Compound	Space group	Case	Method	Remark	Result
ordered Cd0.75Hg0.25O	#47	-	MACE-MPA-0 (machine-learned potential)	doubtful: it includes the strain energy of another functional's geometry	mixing energy relative to HgO and CdO in the Pnma structure 46.32 meV atom⁻¹
IrNiSe4	#12	Te replacing Se (Te_{Se}) (next to 2 Ir and 1 Ni), 1 in 24	PET-OMat-S (machine-learned potential)	doubtful: it includes the strain energy of another functional's geometry	energy of substitution 0.14 eV
Sr2La2CoTe2O12	#148	-	LDA+U	-	m_e* 0.59 m₀
ordered Sn0.1Ge0.3Si0.6	#44	-	HSE06 hybrid DFT	-	computed largest eigenvalue gap in the neighborhood of the Fermi level 0.603 eV; computed gap between the highest occupied and lowest unoccupied levels 0.603 eV